DFT results

Q: What does r²SCAN give for orthorhombic Ca$_{2}$Zn$_{2}$In$_{3}$ (#63)?
A: The plasma frequency is 3.77 eV, the rms Fermi velocity is 5.51 ×10⁵ m/s, the resistivity times mean free path is 20.9 ×10⁻¹⁶ Ω m², the lowest plasma frequency is 2.78 eV, the highest plasma frequency is 4.65 eV and the resistivity times mean free path along best axis is 14.1 ×10⁻¹⁶ Ω m².

Task: estimate the r²SCAN result for orthorhombic BaAg$_{2}$P$_{4}$ (#70).
Answer: field gradient Vzz (P) -10.4 ×10²¹ V/m² and field gradient's asymmetry (P) 0.61

Task: estimate the r²SCAN+rVV10 result for tetragonal CsEuBi (#129).
Answer: electron mass (in the ab plane) 0.36 m_e and electron mass (along c) 0.48 m_e

Task: estimate the r²SCAN result for orthorhombic Y$_{7}$Ru$_{2}$Te$_{2}$ (#44).
Answer: states at the Fermi level 0.52 per eV per atom

Task: estimate the r²SCAN+rVV10 result for α-triniobium octabromide.
Answer: bulk modulus 32 GPa

Q: What does r²SCAN give for tetragonal La$_{2}$NbIr$_{3}$Ge$_{4}$ (#115)?
A: The electrons per atom (filled shells, La 5d) is 2.1, the band centre from the Fermi level (filled shells, La 5d) is -2.79 eV, the electrons per atom (filled shells, La 4f) is 0.2, the band centre from the Fermi level (filled shells, La 4f) is -1.72 eV, the electrons per atom (filled shells, Nb 4d) is 4.2 and the band centre from the Fermi level (filled shells, Nb 4d) is -2.22 eV.

Q: What does r²SCAN give for tetragonal CaTiTaIr$_{2}$ (#119)?
A: The field gradient Vzz (Ca) is 1.83 ×10²¹ V/m², the field gradient's asymmetry (Ca) is 0.00, the quadrupole coupling size (Ca) is 1.81 MHz, the highest NQR line (Ca) is 0.388 MHz, the field gradient Vzz (Ti) is 4.60 ×10²¹ V/m² and the field gradient's asymmetry (Ti) is 0.00.

Q: What does HSE06 give for tetragonal CrHfVO$_{6}$ (#102)?
A: The calculated band gap is 2.01 eV.

Task: estimate the r²SCAN shifted to the HSE06 gap with spin–orbit coupling result for Li2Pb3HfS6 (C2/m).
Answer: refractive index at 589 nm (along b) 3.28, refractive index at 589 nm (along a) 3.29 and refractive index at 589 nm (perpendicular to the ab plane) 3.73

Q: What does r²SCAN give for rhombohedral Pd$_{4}$GaAl$_{3}$ (#146) (remark: metallic, and in good metals electrons carry most of the heat)?
A: The bulk over shear modulus is 2.37, the longitudinal sound speed is 5.55 km/s, the transverse sound speed is 2.88 km/s, the mean sound speed is 3.22 km/s, the Debye temperature is 394 K and the minimum lattice thermal conductivity is 1.1 W/(m K).

Q: What does r²SCAN give for orthorhombic ZrPdPt (#63)?
A: The states at Fermi level with spin-orbit coupling is 0.52 per eV per atom.

Q: What does r²SCAN with spin–orbit coupling give for monoclinic HgMnBr$_{3}$ (#12)?
A: The magnetic anisotropy constant is 0.055 MJ/m³ and the magnetic anisotropy energy is 0.048 meV per magnetic atom.

Q: What does r²SCAN give for hexagonal TiNbAlC (#187)?
A: The states at the Fermi level is 0.32 per eV per atom.

Task: estimate the HSE06 result for Cs4CdSb2 (R-3m).
Answer: calculated band gap 1.36 eV

Task: estimate the r²SCAN result for hexagonal Sr$_{3}$V$_{2}$O$_{3}$S$_{4}$ (#173).
Answer: magnetisation 0.098 T

Task: estimate the r²SCAN result for Y8IrAu2 (C2/m).
Answer: calculated band gap 0.00 eV